Calculated properties

[r²SCAN] orthorhombic GaNi4Sc (space group Cmmm, orthorhombic), neutral Sc monovacancy, cell size N_atoms = 36: near-Fermi-level density of states (DOS, window half-width ≈ 0.4 eV) = 0.736 states/eV per atom
[r²SCAN] monoclinic Ag3Pt5 (space group Cm, monoclinic), Al dopant on a Pt site (site 1 of 3), substituted fraction x = 1/20: near-Fermi-level density of states (DOS, window half-width ≈ 0.4 eV) = 0.643 states/eV per atom
[SG4] hexagonal Ir6WNb (space group P-6m2, hexagonal): near-Fermi-level density of states (DOS, window half-width ≈ 0.4 eV) = 0.461 states/eV per atom
[r2SCAN+SOC] NiAs-type CoSb, (11-20)-oriented surface, t_film = 3.8 Å: near-Fermi-level density of states (DOS, window half-width ≈ 0.4 eV) = 0.822 states/eV per atom, max. atomic spin moment ms = 0.968 Bohr magnetons, magnitude of the largest atomic orbital magnetic moment = 0.070 Bohr magnetons
[HSE] Sc9Ga3O2 (space group P-3m1): near-Fermi-level density of states (DOS, window half-width ≈ 0.4 eV) = 0.715 states/eV per atom
[LDA (VWN)] Ir (space group I4/mmm): near-Fermi-level density of states (DOS, window half-width ≈ 0.4 eV) = 0.970 states/eV per atom
[r2SCAN+SOC] tetragonal Mo5Ta3 (space group P4/mmm, tetragonal): near-Fermi-level density of states (DOS, window half-width ≈ 0.4 eV) = 0.546 states/eV per atom
[GGA-PBEsol] Ti5TaAl2C4 (space group P-3m1), neutral Al-on-Ti antisite (site 2 of 3), 48-atom cell: near-Fermi-level density of states (DOS, window half-width ≈ 0.4 eV) = 0.355 states/eV per atom
[r2SCAN+SOC] cubic CuIr7 (space group Fm-3m, cubic): near-Fermi-level density of states (DOS, window half-width ≈ 0.4 eV) = 1.117 states/eV per atom
[optB88-vdW] orthorhombic PtZrGe (space group Pnma, orthorhombic): near-Fermi-level density of states (DOS, window half-width ≈ 0.4 eV) = 0.299 states/eV per atom
[optB86b-vdW] cubic SnIn3 (space group Pm-3m, cubic), neutral C in an interstitial position, cell size N_atoms = 32 (remark: doubtful): near-Fermi-level density of states (DOS, window half-width ≈ 0.4 eV) = 0.487 states/eV per atom
[r2SCAN+rVV10] monoclinic TiHf6C5N2 (space group Cm, monoclinic), neutral Hf monovacancy (site 1 of 6), cell size N_atoms = 42 (remark: doubtful: the average over energy may be far from the value at the Fermi level itself, and can even change the other way): near-Fermi-level density of states (DOS, window half-width ≈ 0.4 eV) = 0.123 states/eV per atom